Computed values

harmonic transition-state theory on optB88-vdW//rev-vdW-DF2 run on reaction Pt(CH3)3(Cp)* → Pt(CH2)(CH3)2(Cp)* + H* on Pt(111) (remark: the same calculation in rev-vdW-DF2 missed its lab check on barriers; an adsorbate's ring lies on the surface, and has nearly left its metal) finished: log10 of the backward rate constant in s⁻¹ (300 °C, per site at unit coverages) = -5.8
HSE06 hybrid DFT run on hexagonal boron nitride, complex formed by substitutional Al on the B site and substitutional Al on the B site (Al_B–Al_B), at the measured lattice, charge +1, spin 1/2, about C2 symmetry, nucleus: B with 3 N at 1.43 to 1.45 Å, 3.7 Å from the atom with the most spin, mean of 2 alike (remark: in a test radical the isotropic part was over 25% off the all-electron value) finished: isotropic ¹¹B hyperfine coupling a = 0.73 MHz, axial ¹¹B hyperfine coupling b (A∥ = a + 2b) = 0.70 MHz
HISS run on O_i near the a-Al2O3/a-SiO2 interface, 0.5 Å into the amorphous Al2O3 from interface 2, bonded to 1 O + 1 Si at charge +1, bonded to 1 Al + 1 Si at charge -2, Fermi level at the VBM of amorphous Al2O3, against O2 molecules (remark: one site in one model; not converged with the cell's size; not checked against measurements) finished: formation energy (charge +1) = -0.43 eV
HISS run on bixbyite indium(III) oxide, substitutional Co on the In site (Co_In), on the In site with 6 O neighbours at a mean 2.18 Å, net spin 3 μB at charge +1 and 4 μB at charge 0, in a metastable form at charge +1 (remark: such values missed their lab check) finished: relaxation energy (charge +1, from the geometry of charge 0) = 0.75 eV, Huang Rhys factor (charge +1, from the geometry of charge 0) = 20, effective phonon energy (charge +1, along the +1/0 configuration coordinate) = 31 meV, relaxation energy (charge 0, from the geometry of charge +1) = 1.19 eV, Huang Rhys factor (charge 0, from the geometry of charge +1) = 35, effective phonon energy (charge 0, along the +1/0 configuration coordinate) = 31 meV